Calculated properties

At the r2SCAN level, the Zr-Ru-Rh-Al compound ZrRuRhAl [P63mc] shows a bulk modulus B of 178 GPa.

At the r2SCAN level, AlZnSiN3 [Cm] shows a bulk modulus B of 210 GPa.

At the r2SCAN level, La4MgW8O27 [P-3c1] shows a bulk modulus B of 206 GPa.

At the r2SCAN level, Zn3AlSe4 (zinc aluminum selenide) [P-43m] shows a bulk modulus B of 46 GPa.

At the r2SCAN+rVV10 level, Li2SnO3 [C2/m] shows a bulk modulus B of 103 GPa.

At the r2SCAN+U level, TaV3O8 (tantalum vanadium oxide) [Immm] shows a bulk modulus B of 244 GPa.

According to r2SCAN+rVV10, Sc2GeSi [Amm2] has a bulk modulus B of 104 GPa.

According to r2SCAN, Ti5NbC6 (titanium niobium carbide) [C2/m] has a bulk modulus B of 272 GPa.

According to r2SCAN, CaYB3O7 [Cmm2] has a bulk modulus B of 200 GPa.

According to r2SCAN, Li3GaH (lithium gallium hydride) [Pm-3m] has a bulk modulus B of 32 GPa.

At the r2SCAN level, GaZr2SbO8 [Immm] shows a bulk modulus B of 211 GPa.

At the r2SCAN level, SrSnBi2 [P4/mmm] shows a bulk modulus B of 44 GPa.

At the PBEsol level, ZrTi3N3 (zirconium titanium nitride) [Cm] shows a bulk modulus B of 222 GPa.

At the r2SCAN level, Li4Lu2HfPt9Be38 [Imm2] shows a bulk modulus B of 147 GPa.

According to r2SCAN+U, Ti2O3 (titanium sesquioxide) [Cc] has a bulk modulus B of 194 GPa. As measured, Ti2O3 (α-Al2O3 type, R-3c) has a bulk modulus of 207.63 GPa (296 K, adiabatic, Hill average of single-crystal constants, ultrasonic pulse).

At the r2SCAN level, LiHfCdB3 (lithium hafnium cadmium boride) [P-3m1] shows a bulk modulus B of 82 GPa.